Simulation summary

[r²SCAN] Pt2NiSn (space group P4/mmm): intraband plasma frequency = 2.00 eV, rms electron group velocity at EF = 3.08 ×10⁵ m/s, ρλ = 42.7 ×10⁻¹⁶ Ω m², minimum unscreened plasma frequency = 1.77 eV, ħω_p (max) = 2.10 eV, resistivity–mean free path product along the best axis = 35.4 ×10⁻¹⁶ Ω m²
[r²SCAN] CoTa6As2 (space group P-62m): formation enthalpy = -0.32 eV per atom
[HSE] InAu3Pd4 (space group I4/mmm): calculated VBM–CBM gap = 0.00 eV
[r²SCAN] Rh6Ta2B (space group Fm-3m): formation enthalpy = -0.63 eV per atom
[r2SCAN+rVV10] Ag3AlTe4 (space group I-42m): partial DOS of Ag 4d states at EF per eV and Ag atom = 0.31, partial DOS of Al 3p states at EF per eV and Al atom = 0.062, partial DOS of Te 5s states at EF per eV and Te atom = 0.008, partial DOS of Te 5p states at EF per eV and Te atom = 1.10
[r2SCAN+rVV10] Ag3BiBr2Cl6 (space group C2/m): calculated VBM–CBM gap = 0.00 eV
[r2SCAN+rVV10] K6BaI8 (space group Fm-3m): energy spacing of the two uppermost valence bands = 0.00 eV
[r²SCAN] ordered ScGa1.5Al0.5 (space group Fmmm): unscreened Drude plasma energy = 4.39 eV, minimum unscreened plasma energy over polarizations = 3.86 eV, lowest plasmon energy = 15.00 eV, solar absorptivity of the opaque material = 43 %, visible transmittance T_vis at a film thickness of 10 nm = 21 %, bandwidth of hyperbolic dispersion = 0.00 eV
[r2SCAN+rVV10] RhCuTlBr6 (space group C2): m*_DOS (electrons) = 7.6 m_0, effective density of states in the conduction band at 300 K = 5.3e+20 per cm³, energy offset of the next same-spin conduction band = 0.94 eV, hole mass = 5.5 m_0, DOS effective mass m*_DOS (holes) = 5.7 m_0, NV (300 K) = 3.4e+20 per cm³
[r2SCAN+rVV10] Hg3SeS2 (space group Cmc21): solar absorptivity of the opaque material = 73 %, visible transmittance T_vis at a film thickness of 10 nm = 61 %, bandwidth of hyperbolic dispersion = 0.00 eV, absorptive part ε2 of the interband dielectric function averaged from 800 to 2500 nm = 3.3
[r²SCAN] YPt2AlSi (space group P4/nmm): CIELAB lightness L* = 77, a* value = -4, b* value = 15, metric chroma C*ab = 15
[r²SCAN] La11Rh4In9 (space group Cmmm): Fermi-level density of states = 0.70 per eV per atom